compound & symmetry & case & theory & remark & result \\
\hline
ZrTa3Si4 & Pm, #6 & at 2 GPa & PBE & - & density of states N(E) averaged over approximately EF ± 0.2 eV 0.503 states/eV per atom \\
HfWO5 & Pmma & at 5 GPa & PET-MAD-S 1.6 (machine-learned potential) & - & V/N 12 A^3/atom \\
WMn & Cmm2, #35 & - & PET-OMat-S (machine-learned potential) & - & formation energy from the elements 0.1 eV atom⁻¹ \\
MnO2 & P42nm, #102 & +1% biaxial strain in the (001) plane & PBE & - & net magnetization 0.0 Bohr magnetons per atom \\
NiAs-type CrSb & - & +1% uniaxial strain along [11-20] & r2SCAN & - & net magnetization 1.5 Bohr magnetons per atom \\
LiCuIn2Te4 & I-4 & +3% biaxial strain in the (001) plane & PBEsol & - & electron band mass 0.08 m₀ \\
Pt7NiGe2Si6 & Pm, #6 & -1.6% uniaxial strain along [100] & PBE & - & density of states N(E) averaged over approximately EF ± 0.4 eV 0.256 states/eV per atom \\
Ti2Nb3N5 & C2/m & +1% uniaxial strain along [100] & optB88-vdW & - & density of states N(E) averaged over approximately EF ± 0.2 eV 0.427 states/eV per atom \\
PbBi2HfO6 & R32, #155 & at 6 GPa & PBE & - & V/N 16 A^3/atom \\
MnFe3 & P2/m, #10 & - & MEAM (force field) & without LO-TO splitting & highest optical phonon frequency at Γ 272 1/cm \\
PbSi3C2Ge2 & Pm, #6 & +2% uniaxial strain along [001] & LAK & - & density of states N(E) averaged over approximately EF ± 0.4 eV 0.173 states/eV per atom \\
NaV2TiF11 & C2/m, #12 & - & PBE+U & - & V/N 13 A^3/atom \\
AlGaAs2 & Pm, #6 & - & PBE+D3(BJ) & - & V/N 23 A^3/atom \\
Pb3Sn2S5 & C2/m & +1.12% shear strain between [100] and [010] & PBEsol & - & E(ε) − E(0) 0.180 meV/atom; τ 0.212 GPa \\
γ-Nb4N3 & - & - & PET-OMat-S (machine-learned potential) & - & V/N 12 A^3/atom \\
RhRuAl2 & P4/mmm & - & PBE & - & lowest zone-center optical phonon frequency (negative if imaginary) 149.1 1/cm \\
MoOs2Al & Fm-3m, #225 & - & PBE & - & density of states N(E) averaged over approximately EF ± 0.2 eV 0.579 states/eV per atom; average band velocity magnitude at EF 3.692 10⁵ m/s \\
Fe4Co3Pt & Cmmm & -2% uniaxial strain along [010] & PBE & - & maximum first-shell bond length around cobalt 2.499 Å; mean lateral strain ε_lat 0.914 % \\
K2SeO & P63mc, #186 & -0.8% uniaxial strain along [0001] & PBE+D3 & - & calculated minimum direct band gap 1.009 eV \\
GaAlN2 & P3m1, #156 & +2% uniaxial strain along [11-20] & PET-MAD-S 1.6 (machine-learned potential) & - & E(ε) − E(0) 4.271 meV/atom; uniaxial stress (tension positive) 6.133 GPa \\
MnFeNi2 & Pmmm & -1% biaxial strain in the (100) plane & PBEsol & - & calculated band-gap energy 0.0 eV \\
Pb2HfTiO6 & Amm2, #38 & - & PBEsol & - & formation energy from the elements -2.5 eV atom⁻¹ \\
Pd2Co3 & R-3m, #166 & +1.6% biaxial strain in the (001) plane & PBEsol & - & lattice strain perpendicular to the (001) planes -1.018 % \\
Sr2CuWS6 & Fm-3m, #225 & - & PBE & - & formation energy from the elements -0.8 eV atom⁻¹ \\